[HSE] rock-salt lead monoselenide in Fm-3m, uniaxial strain ∥ [111]: -1.2%: theoretical smallest direct gap = 0.763 eV, energy relative to the unstrained cell = 0.665 meV/atom, uniaxial stress, positive in tension = -0.598 GPa; vs expt.: unstrained PbSe (rocksalt, Fm-3m): smallest direct gap = 0.29 eV (300 K, direct)